monoclinic GaIn$_{5}$S$_{7}$ [#11] by r²SCAN -> hole eff. mass (15° from ab-plane normal) 0.41 m0, hole effective mass along b 0.47 m0, hole effective mass m$_{h}$* at 15° from [100] 1.2 m0
HfZr3N2 [P-3m1] by r²SCAN -> shear modulus 81.8 GPa, E 210 GPa, ν 0.28, ρ 8.24 g/cm^3, bulk modulus 163 GPa, universal anisotropy index A^U 2.3
monoclinic Rh$_{5}$Ni$_{5}$Fe$_{2}$ [#12] by r²SCAN -> magnetic moment on the iron atom 3.25 μB
BaRuAl3 [Pm-3m] by r²SCAN -> unscreened plasma energy of the conduction electrons 3.02 eV, lowest bulk plasmon energy 12.66 eV, percentage of solar radiation absorbed by an opaque slab 61 %, visible light transmittance of a 10 nm film 30 %, absorptive part ε$_{2}$ of the interband dielectric function averaged from 800 to 2500 nm 6.3
NaLi2Np3S6 [C2/m] by HSE06 -> calculated VBM–CBM gap 0.87 eV
monoclinic LaCaB$_{5}$O$_{10}$ [#14] by HSE06 -> calculated E$_{g}$ (direct) 7.31 eV, calculated band gap with SOC 7.24 eV
rhombohedral NpY$_{3}$Tl$_{4}$S$_{8}$ [#166] by r2SCAN+rVV10 -> band center ε_5f − E$_{VBM}$ of occupied Np states -0.38 eV, number of electrons in occupied 3p states per S atom 4.7, band center ε_3p − E$_{VBM}$ of occupied S states -3.07 eV
orthorhombic ordered CaGa$_{1.5}$Al$_{2.5}$ [#72] by r²SCAN -> DOS(E$_{F}$) 0.22 per eV per atom